fluorinated α-Al₂O₃ (0001) surface with an F coverage of 10.2 nm⁻², reaction Al* + F* + Ga(NMe2)3(g) → Al(NMe2)* + GaF(NMe2)2(g) at a top Al atom (originally bonded to 3 F and 3 O), rebuilt surface geometry, in-plane cell area 1.37 nm² | ωB97M-V//r2SCAN+rVV10 (remark: not checked against measurements; the starting site has a lower form; the surface has many rebuilt forms, and lower ones may exist) | reaction energy of the ligand's uptake -0.74 eV
fluorinated monoclinic HfO2(-111), with 18.3 F per nm², reaction Hf* + pyridine(g) → Hf(py)* (py = pyridine) at a top Hf atom (originally bonded to already come out onto the surface, 6.3 Å from its site, and has 6 F), in a rebuilt form of the surface, 1.31 nm² cell | r2SCAN+rVV10 (remark: not checked against measurements; the surface has many rebuilt forms, and lower ones may exist; the surface is metastable, as it has a lower form) | reaction energy of the ligand's uptake -1.88 eV
bare (101̄0) face of hexagonal wurtzite ZnO, reaction ZnCl2* + PMe3(g) → ZnCl2(PMe3)* at a top Zn atom (originally bonded to 3 O), 1.34 nm² supercell | rev-vdW-DF2//r2SCAN+rVV10 (remark: not checked against measurements; a state may be metastable) | reaction energy of the ligand's uptake -1.34 eV
HfF₄(100) carrying one additional HfF₄ formula unit, reaction Hf(hfac)* + F* + Hhfac(g) → Hf(hfac)2* + HF(g) at the added Hf atom (originally bonded to 6 F), 1.52 nm² supercell | r2SCAN+rVV10 (remark: not checked against measurements) | reaction energy of the ligand's uptake -0.63 eV
(111)-oriented bixbyite In₂O₃ with a clean surface, reaction InCl3(NMe3)* + NMe3(g) → InCl3(NMe3)2* at a top In atom (originally bonded to 5 O), 1.78 nm² supercell | rev-vdW-DF2//r2SCAN+rVV10 (remark: not checked against measurements; a state may be metastable) | reaction energy of the ligand's uptake 0.02 eV
FeCl₂ surface with (101̄4) orientation, reaction Fe* + Cl* + H2(g) → FeH* + HCl(g) at a top Fe atom (originally bonded to 5 Cl), 1.50 nm² supercell | rev-vdW-DF2//r2SCAN+rVV10 (remark: not checked against measurements; a structure isn't fully relaxed; its electronic state is in doubt) | reaction energy of the ligand's uptake 1.45 eV
defective α-AlF₃(011̄2) surface with one AlF₃ added as an ad-unit, reaction AlCl2* + F* + SiCl4(g) → AlCl3* + SiFCl3(g) at the added Al atom (originally bonded to 5 F), 1.92 nm² supercell | RPBE//r2SCAN+rVV10 (remark: not checked against measurements; a state may be metastable) | reaction energy of the ligand's uptake 0.08 eV
InF₃ surface with (011̄2) orientation, reaction In(hfac)2* + F* + Hhfac(g) → In(hfac)3* + HF(g) at a top In atom (originally bonded to 6 F), 1.17 nm² supercell | r2SCAN+rVV10 (remark: not checked against measurements; a state may be metastable; crowded by its periodic images) | reaction energy of the ligand's uptake 0.16 eV
LaCl₃ surface with (101̄0) orientation, reaction La* + TMEDA(g) → La(TMEDA)* (TMEDA = tetramethylethylenediamine) at a top La atom (originally bonded to 8 Cl), 1.96 nm² supercell | r2SCAN+rVV10 (remark: not checked against measurements; a state may be metastable) | reaction energy of the ligand's uptake -1.20 eV
fluorinated m-ZrO₂(1̄11) with 18.0 F/nm², reaction ZrI* + F* + HI(g) → ZrI2* + HF(g) at a top Zr atom (originally bonded to already come out onto the surface, 6.4 Å from its site, and has 6 F), rebuilt surface geometry, in-plane cell area 1.33 nm² | RPBE//r2SCAN+rVV10 (remark: not checked against measurements; a state may be metastable; the surface has many rebuilt forms, and lower ones may exist; the surface is metastable, as it has a lower form) | reaction energy of the ligand's uptake 0.48 eV
GaF3(01-12) with one added GaF3 unit, reaction GaCl2* + F* + HCl(g) → GaCl3* + HF(g) at the added Ga atom (originally bonded to 6 F), 2.01 nm² cell | RPBE//r2SCAN+rVV10 (remark: not checked against measurements) | reaction energy of the ligand's uptake 0.00 eV
LiF surface with (100) orientation, reaction Li* + F* + CH3OH(g) → Li(OCH3)* + HF(g) at a top Li atom (originally bonded to 5 F), 1.18 nm² supercell | ωB97M-V//r2SCAN+rVV10 (remark: not checked against measurements) | reaction energy of the ligand's uptake 1.00 eV